Simulation summary

r²SCAN+U+rVV10 predicts that CoHgCl₄ (P4̄2c) has an electric field gradient (EFG) V_zz at mercury nuclei of -2.85 ×10²¹ V/m², a quadrupole asymmetry parameter for mercury of 0.00, a magnitude of C_Q(Hg) of 26.7 MHz and a highest pure quadrupole resonance frequency of mercury of 13.3 MHz.

r²SCAN gives GaZnPt₂Ba (I4̄m2) an electric field gradient (EFG) V_zz at platinum nuclei of -12.8 ×10²¹ V/m² and a quadrupole asymmetry parameter for platinum of 0.48.